{"compound": "monoclinic hafnium oxide", "space_group": "P21/c, No. 14", "system": "S_O–Ti_Hf, charge -2, spin 1, on the O site with 3 Hf at a mean 2.08 Å, about C1 symmetry, nucleus: Hf with 6 O at 2.02 to 2.29 Å and 1 S at 2.51 Å, 3.46 Å from the atom with the most spin", "method": "PBEsol on HSE06 geometries", "remark": "hardly checked against measurements for such a metal; the isotropic part lacks core polarization", "¹⁷⁷Hf Fermi contact hyperfine interaction [MHz]": 12.1, "¹⁷⁷Hf dipolar HFC A_dip (A∥ = A_iso + 2A_dip) [MHz]": 0.33}